[r²SCAN+rVV10] Ba4SnS5 (I4/m): ρ_calc = 4.43 g/cm3, cohesive energy = 4.79 eV/atom
[r2SCAN] Sc2SbP (P63/mmc): ρ_calc = 4.58 g/cm3, energy relative to competing phases = 23 meV per atom, cohesive energy = 4.88 eV/atom, N(E_F) = 0.23 per eV per atom